DFT results

Co2LaB2 (I4/mmm, tetragonal), r2SCAN structure by HSE06 + Boltzmann transport with a constant mean free path (remark: the same calculation in r2SCAN missed its lab check) -> ordinary Hall coefficient for B ∥ a and ωcτ ≪ 1 at 295 K (RH < 0 for electrons) 1.41 ×10⁻¹⁰ m³/C, ordinary Hall resistivity per unit field ρH/B at 295 K for weak B along c (negative for electron-like conduction) 4.81 ×10⁻¹⁰ m³/C, ordinary Hall coefficient R0 in the weak-field limit at 295 K, averaged over directions (negative for electron-like carriers) 2.54 ×10⁻¹⁰ m³/C
niobium monoxide (Pm-3m, cubic), r2SCAN structure by LAK + Boltzmann transport with a constant relaxation time (remark: the same calculation in r2SCAN missed its lab check on Hall coefficients for a constant mean free path; the mean Hall coefficient's sign depends on the scattering that is assumed) -> low-field ordinary Hall constant at 295 K (positive if hole-like) 0.296 ×10⁻¹⁰ m³/C
Os2B3 (P63/mmc), r2SCAN structure by r2SCAN + Boltzmann transport with a constant mean free path (remark: this method missed its lab check) -> ordinary Hall coefficient for B ∥ a and ωcτ ≪ 1 at 295 K (RH < 0 for electrons) 5.71 ×10⁻¹⁰ m³/C, ordinary Hall resistivity per unit field ρH/B at 295 K for weak B along c (negative for electron-like conduction) -2.13 ×10⁻¹⁰ m³/C, ordinary Hall coefficient R0 in the weak-field limit at 295 K, averaged over directions (negative for electron-like carriers) 3.10 ×10⁻¹⁰ m³/C
CaNi2Zn3 (P6/mmm), r2SCAN structure by PBEsol + Boltzmann transport with a constant relaxation time (remark: the same calculation in r2SCAN missed its lab check on Hall coefficients for a constant mean free path; may not be converged; so anisotropic that a polycrystal's value can lie far from the mean) -> ordinary Hall coefficient for B ∥ a and ωcτ ≪ 1 at 295 K (RH < 0 for electrons) 1.23 ×10⁻¹⁰ m³/C, ordinary Hall resistivity per unit field ρH/B at 295 K for weak B along c (negative for electron-like conduction) 2.98 ×10⁻¹⁰ m³/C, ordinary Hall coefficient R0 in the weak-field limit at 295 K, averaged over directions (negative for electron-like carriers) 1.81 ×10⁻¹⁰ m³/C
RhTaGe (Pnma, orthorhombic), r2SCAN structure, axes b < a < c by LAK + Boltzmann transport with a constant relaxation time (remark: the same calculation in r2SCAN missed its lab check on Hall coefficients for a constant mean free path; the mean Hall coefficient's sign depends on the scattering that is assumed) -> ordinary Hall coefficient for B ∥ a and ωcτ ≪ 1 at 295 K (RH < 0 for electrons) -11.1 ×10⁻¹⁰ m³/C, ordinary low-field Hall coefficient RH for B ∥ b at 295 K (negative for electrons) -1.55 ×10⁻¹⁰ m³/C, ordinary Hall resistivity per unit field ρH/B at 295 K for weak B along c (negative for electron-like conduction) -41.3 ×10⁻¹⁰ m³/C, ordinary Hall coefficient R0 in the weak-field limit at 295 K, averaged over directions (negative for electron-like carriers) -18.0 ×10⁻¹⁰ m³/C
niobium monosulfide (P-6m2, hexagonal), r2SCAN structure by LAK + Boltzmann transport with a constant relaxation time (remark: the same calculation in r2SCAN missed its lab check on Hall coefficients for a constant mean free path) -> ordinary Hall coefficient for B ∥ a and ωcτ ≪ 1 at 295 K (RH < 0 for electrons) -0.784 ×10⁻¹⁰ m³/C, ordinary Hall resistivity per unit field ρH/B at 295 K for weak B along c (negative for electron-like conduction) -2.02 ×10⁻¹⁰ m³/C, ordinary Hall coefficient R0 in the weak-field limit at 295 K, averaged over directions (negative for electron-like carriers) -1.19 ×10⁻¹⁰ m³/C
Na2PdH2 (I4/mmm), r2SCAN structure by r2SCAN + spin-orbit coupling + Boltzmann transport with a constant relaxation time (remark: the same calculation in r2SCAN missed its lab check on Hall coefficients for a constant mean free path; so anisotropic that a polycrystal's value can lie far from the mean) -> ordinary Hall coefficient for B ∥ a and ωcτ ≪ 1 at 295 K (RH < 0 for electrons) -93.9 ×10⁻¹⁰ m³/C, ordinary Hall resistivity per unit field ρH/B at 295 K for weak B along c (negative for electron-like conduction) -12.9 ×10⁻¹⁰ m³/C, ordinary Hall coefficient R0 in the weak-field limit at 295 K, averaged over directions (negative for electron-like carriers) -66.9 ×10⁻¹⁰ m³/C
Al2MgSi2 (P-3m1, trigonal), r2SCAN structure by HSE06 + Boltzmann transport with a constant relaxation time (remark: the same calculation in r2SCAN missed its lab check on Hall coefficients for a constant mean free path) -> ordinary Hall coefficient for B ∥ a and ωcτ ≪ 1 at 295 K (RH < 0 for electrons) -34.2 ×10⁻¹⁰ m³/C, ordinary Hall resistivity per unit field ρH/B at 295 K for weak B along c (negative for electron-like conduction) -64.4 ×10⁻¹⁰ m³/C, ordinary Hall coefficient R0 in the weak-field limit at 295 K, averaged over directions (negative for electron-like carriers) -44.2 ×10⁻¹⁰ m³/C
C14 Laves phase Zn2Mg, r2SCAN structure by r2SCAN + Boltzmann transport with a constant relaxation time (remark: this method missed its lab check on Hall coefficients for a constant mean free path; a component's sign depends on the scattering that is assumed) -> ordinary Hall coefficient for B ∥ a and ωcτ ≪ 1 at 295 K (RH < 0 for electrons) 8.59 ×10⁻¹⁰ m³/C, ordinary Hall resistivity per unit field ρH/B at 295 K for weak B along c (negative for electron-like conduction) 3.34 ×10⁻¹⁰ m³/C, ordinary Hall coefficient R0 in the weak-field limit at 295 K, averaged over directions (negative for electron-like carriers) 6.84 ×10⁻¹⁰ m³/C
CsCl-type AgSc, r2SCAN structure by LAK + Boltzmann transport with a constant relaxation time (remark: the same calculation in r2SCAN missed its lab check on Hall coefficients for a constant mean free path) -> low-field ordinary Hall constant at 295 K (positive if hole-like) 0.454 ×10⁻¹⁰ m³/C
Sn5Li13 (P-3m1, trigonal), r2SCAN structure by HSE06 + Boltzmann transport with a constant relaxation time (remark: the same calculation in r2SCAN missed its lab check on Hall coefficients for a constant mean free path; so anisotropic that a polycrystal's value can lie far from the mean) -> ordinary Hall coefficient for B ∥ a and ωcτ ≪ 1 at 295 K (RH < 0 for electrons) 4.06 ×10⁻¹⁰ m³/C, ordinary Hall resistivity per unit field ρH/B at 295 K for weak B along c (negative for electron-like conduction) 2.66 ×10⁻¹⁰ m³/C, ordinary Hall coefficient R0 in the weak-field limit at 295 K, averaged over directions (negative for electron-like carriers) 3.60 ×10⁻¹⁰ m³/C
In2AgNa3 (Fd-3m, cubic), r2SCAN structure by HSE06 + Boltzmann transport with a constant mean free path (remark: the same calculation in r2SCAN missed its lab check; may not be converged) -> low-field ordinary Hall constant at 295 K (positive if hole-like) 6.77 ×10⁻¹⁰ m³/C
dicalcium nitride (R-3m, rhombohedral), r2SCAN structure by PBEsol + Boltzmann transport with a constant relaxation time (remark: the same calculation in r2SCAN missed its lab check on Hall coefficients for a constant mean free path; without dispersion, so weakly bound layers or chains may lie too far apart; so anisotropic that a polycrystal's value can lie far from the mean) -> ordinary Hall coefficient for B ∥ a and ωcτ ≪ 1 at 295 K (RH < 0 for electrons) -8.10 ×10⁻¹⁰ m³/C, ordinary Hall resistivity per unit field ρH/B at 295 K for weak B along c (negative for electron-like conduction) -4.64 ×10⁻¹⁰ m³/C, ordinary Hall coefficient R0 in the weak-field limit at 295 K, averaged over directions (negative for electron-like carriers) -6.95 ×10⁻¹⁰ m³/C
InCd3 (Pm-3m, cubic), r2SCAN structure by r2SCAN + Boltzmann transport with a constant mean free path (remark: this method missed its lab check; the lattice has imaginary phonons at 295 K in one or more functionals; the bands' parts of the mean Hall coefficient nearly cancel, so unequal scattering could change even its sign) -> low-field ordinary Hall constant at 295 K (positive if hole-like) -0.210 ×10⁻¹⁰ m³/C
B2 MgAg (Pm-3m), r2SCAN structure by r2SCAN + Boltzmann transport with a constant mean free path (remark: this method missed its lab check) -> low-field ordinary Hall constant at 295 K (positive if hole-like) 0.557 ×10⁻¹⁰ m³/C
hcp zinc (P6_3/mmc, hexagonal), r2SCAN structure by LAK + Boltzmann transport with a constant relaxation time (remark: the same calculation in r2SCAN missed its lab check on Hall coefficients for a constant mean free path; a component's sign depends on the scattering that is assumed) -> ordinary Hall coefficient for B ∥ a and ωcτ ≪ 1 at 295 K (RH < 0 for electrons) -0.603 ×10⁻¹⁰ m³/C, ordinary Hall resistivity per unit field ρH/B at 295 K for weak B along c (negative for electron-like conduction) 2.56 ×10⁻¹⁰ m³/C, ordinary Hall coefficient R0 in the weak-field limit at 295 K, averaged over directions (negative for electron-like carriers) 0.451 ×10⁻¹⁰ m³/C
L12 Pd3La (Pm-3m, cubic), r2SCAN structure by PBEsol + Boltzmann transport with a constant relaxation time (remark: the same calculation in r2SCAN missed its lab check on Hall coefficients for a constant mean free path) -> low-field ordinary Hall constant at 295 K (positive if hole-like) 0.839 ×10⁻¹⁰ m³/C
Cu8Rb3S6 (C2/m, monoclinic), r2SCAN structure, axes b < c < a by r2SCAN + Boltzmann transport with a constant relaxation time (remark: this method missed its lab check on Hall coefficients for a constant mean free path; so anisotropic that a polycrystal's value can lie far from the mean) -> ordinary Hall coefficient R0 in the weak-field limit at 295 K, averaged over directions (negative for electron-like carriers) -6.69 ×10⁻¹⁰ m³/C
filled skutterudite SnCo4Sb12, r2SCAN structure by PBEsol + Boltzmann transport with a constant mean free path (remark: the same calculation in r2SCAN missed its lab check) -> low-field ordinary Hall constant at 295 K (positive if hole-like) -4.75 ×10⁻¹⁰ m³/C
SrZn11 (I41/amd), r2SCAN structure by LAK + Boltzmann transport with a constant mean free path (remark: the same calculation in r2SCAN missed its lab check; the mean Hall coefficient's sign depends on the scattering that is assumed) -> ordinary Hall coefficient for B ∥ a and ωcτ ≪ 1 at 295 K (RH < 0 for electrons) 2.53 ×10⁻¹⁰ m³/C, ordinary Hall resistivity per unit field ρH/B at 295 K for weak B along c (negative for electron-like conduction) 0.260 ×10⁻¹⁰ m³/C, ordinary Hall coefficient R0 in the weak-field limit at 295 K, averaged over directions (negative for electron-like carriers) 1.77 ×10⁻¹⁰ m³/C
Cu4Bi5S10 (C2/m, monoclinic), r2SCAN structure, axes b < c < a by r2SCAN + spin-orbit coupling + Boltzmann transport with a constant relaxation time (remark: the same calculation in r2SCAN missed its lab check on Hall coefficients for a constant mean free path; a component's sign depends on the scattering that is assumed; so anisotropic that a polycrystal's value can lie far from the mean) -> ordinary Hall coefficient R0 in the weak-field limit at 295 K, averaged over directions (negative for electron-like carriers) 4.88 ×10⁻¹⁰ m³/C
Zn3Ni2Si (Fd-3m, cubic), r2SCAN structure by r2SCAN + Boltzmann transport with a constant relaxation time (remark: this method missed its lab check on Hall coefficients for a constant mean free path) -> low-field ordinary Hall constant at 295 K (positive if hole-like) 1.66 ×10⁻¹⁰ m³/C
rock-salt yttrium bismuthide (Fm-3m, cubic), r2SCAN structure by HSE06 + Boltzmann transport with a constant mean free path (remark: the same calculation in r2SCAN missed its lab check; without dispersion, so weakly bound layers or chains may lie too far apart; the mean Hall coefficient's sign depends on the scattering that is assumed) -> low-field ordinary Hall constant at 295 K (positive if hole-like) -13.6 ×10⁻¹⁰ m³/C
ZrRhGa (P-62m), r2SCAN structure by r2SCAN + spin-orbit coupling + Boltzmann transport with a constant relaxation time (remark: the same calculation in r2SCAN missed its lab check on Hall coefficients for a constant mean free path; so anisotropic that a polycrystal's value can lie far from the mean) -> ordinary Hall coefficient for B ∥ a and ωcτ ≪ 1 at 295 K (RH < 0 for electrons) -1.94 ×10⁻¹⁰ m³/C, ordinary Hall resistivity per unit field ρH/B at 295 K for weak B along c (negative for electron-like conduction) 4.50 ×10⁻¹⁰ m³/C, ordinary Hall coefficient R0 in the weak-field limit at 295 K, averaged over directions (negative for electron-like carriers) 0.206 ×10⁻¹⁰ m³/C
Ni12P5 (I4/m), r2SCAN structure by PBEsol + Boltzmann transport with a constant mean free path (remark: the same calculation in r2SCAN missed its lab check) -> ordinary Hall coefficient for B ∥ a and ωcτ ≪ 1 at 295 K (RH < 0 for electrons) -0.043 ×10⁻¹⁰ m³/C, ordinary Hall resistivity per unit field ρH/B at 295 K for weak B along c (negative for electron-like conduction) -0.104 ×10⁻¹⁰ m³/C, ordinary Hall coefficient R0 in the weak-field limit at 295 K, averaged over directions (negative for electron-like carriers) -0.063 ×10⁻¹⁰ m³/C
Ga5Pd13 (C2/m, monoclinic), r2SCAN structure, axes b < c < a by r2SCAN + spin-orbit coupling + Boltzmann transport with a constant mean free path (remark: the same calculation in r2SCAN missed its lab check) -> ordinary Hall coefficient R0 in the weak-field limit at 295 K, averaged over directions (negative for electron-like carriers) -2.33 ×10⁻¹⁰ m³/C
LaIn3 (Pm-3m), r2SCAN structure by LAK + Boltzmann transport with a constant mean free path (remark: the same calculation in r2SCAN missed its lab check; the mean Hall coefficient's sign depends on the scattering that is assumed) -> low-field ordinary Hall constant at 295 K (positive if hole-like) -0.697 ×10⁻¹⁰ m³/C
V2Nb4Si5 (Ibam, orthorhombic), r2SCAN structure, axes c < a < b by LAK + Boltzmann transport with a constant relaxation time (remark: the same calculation in r2SCAN missed its lab check on Hall coefficients for a constant mean free path; a component's sign depends on the scattering that is assumed) -> ordinary Hall coefficient for B ∥ a and ωcτ ≪ 1 at 295 K (RH < 0 for electrons) -4.97 ×10⁻¹⁰ m³/C, ordinary low-field Hall coefficient RH for B ∥ b at 295 K (negative for electrons) -3.85 ×10⁻¹⁰ m³/C, ordinary Hall resistivity per unit field ρH/B at 295 K for weak B along c (negative for electron-like conduction) -0.695 ×10⁻¹⁰ m³/C, ordinary Hall coefficient R0 in the weak-field limit at 295 K, averaged over directions (negative for electron-like carriers) -3.17 ×10⁻¹⁰ m³/C
A15 Ta3Sb, r2SCAN structure by r2SCAN + Boltzmann transport with a constant relaxation time (remark: this method missed its lab check on Hall coefficients for a constant mean free path) -> low-field ordinary Hall constant at 295 K (positive if hole-like) 0.978 ×10⁻¹⁰ m³/C
Ni2ZnGe (Fm-3m), r2SCAN structure by HSE06 + Boltzmann transport with a constant mean free path (remark: the same calculation in r2SCAN missed its lab check) -> low-field ordinary Hall constant at 295 K (positive if hole-like) 0.513 ×10⁻¹⁰ m³/C
Sn3Zr5B (P6_3/mcm, hexagonal), r2SCAN structure by HSE06 + Boltzmann transport with a constant relaxation time (remark: the same calculation in r2SCAN missed its lab check on Hall coefficients for a constant mean free path; the mean Hall coefficient's sign depends on the scattering that is assumed; so anisotropic that a polycrystal's value can lie far from the mean) -> ordinary Hall coefficient for B ∥ a and ωcτ ≪ 1 at 295 K (RH < 0 for electrons) 0.562 ×10⁻¹⁰ m³/C, ordinary Hall resistivity per unit field ρH/B at 295 K for weak B along c (negative for electron-like conduction) 0.061 ×10⁻¹⁰ m³/C, ordinary Hall coefficient R0 in the weak-field limit at 295 K, averaged over directions (negative for electron-like carriers) 0.395 ×10⁻¹⁰ m³/C
FeSi-type rhenium monosilicide, r2SCAN structure by r2SCAN + Boltzmann transport with a constant relaxation time (remark: this method missed its lab check on Hall coefficients for a constant mean free path; the mean Hall coefficient's sign depends on the scattering that is assumed) -> low-field ordinary Hall constant at 295 K (positive if hole-like) -0.336 ×10⁻¹⁰ m³/C